Computed values

HSE run on Ti4Nb4Rh [I4/mmm], neutral Ti vacancy, 27-atom cell finished: density of states within about 0.4 eV of the Fermi energy = 0.970 states/eV per atom
AM05 run on RuOsTe2Se2 [C2, No. 5] (remark: doubtful: it includes the strain energy of another functional's geometry) finished: mixing energy relative to OsTeSe and RuTeSe in the P2/m structure = -0.837 meV/atom